{"compound": "HfSnO4", "space_group": "I41/amd", "system": "(101) surface, 9.7 Å film", "method": "r2SCAN meta-GGA", "ionization energy [eV]": 6.64}
{"compound": "MgCd5Te6", "space_group": "P3m1", "method": "HSE06@PBE", "calculated widest gap in the density of states around E_F [eV]": 1.562, "calculated energy gap between occupied and unoccupied states [eV]": 1.562}
{"compound": "Al6P2NAs3", "space_group": "P31m", "method": "r2SCAN meta-GGA", "V/N [Å^3/atom]": 19.4}
{"compound": "TaNbP2", "space_group": "Pc", "method": "PET-OMat-S (machine-learned potential)", "lowest q = 0 optical phonon frequency ν_opt (minus sign if imaginary) [cm-1]": 127.2}
{"compound": "WTa₄C₅", "space_group": "I4/m", "method": "DFT (PBE)", "V/N [Å^3/atom]": 11.1}
{"compound": "TiMgSnTe₄", "system": "Sn_Mg⁰ in a sheet, 28-atom cell", "method": "DFT (PBE)", "remark": "doubtful", "E_vac − E_F [eV]": 4.85}
{"compound": "TiSiO₄", "space_group": "C2", "system": "Hf_Ti, 1 in 6", "method": "DFT (PBEsol)", "a-axis lattice constant [Å]": 5.616, "cell length b [Å]": 9.728, "cell parameter along the c axis [Å]": 9.104, "average nearest-neighbor distance at the 4-coordinate dopant site [Å]": 1.928, "relative change in mean atomic volume [%]": 1.103}
{"compound": "LiO", "space_group": "P-62m", "system": "neutral O vacancy (site 1 of 2), 36-atom cell, Li-rich", "method": "SCAN", "remark": "doubtful: it includes the strain energy of another functional's geometry", "E_f [eV]": -2.41}
{"compound": "NbTiZrN₃", "space_group": "Imm2", "method": "DFT (PBE)", "DOS near E_F (about ±0.2 eV) [states/eV per atom]": 0.404}
{"compound": "cubic Laves phase PbAu₂", "system": "Al_Pb, 1 in 8", "method": "r2SCAN meta-GGA", "substitutional energy [eV]": 0.96}
{"compound": "Ta₂O₅", "space_group": "Cmmm", "system": "N_O (site 3 of 3), 1 in 20", "method": "SevenNet-0 (machine-learned potential)", "substitutional energy [eV]": 4.48}
{"compound": "BiSbBr6", "space_group": "R3", "system": "sheet, 1 layer", "method": "PBE0@PBE", "calculated minimum direct band gap [eV]": 4.101}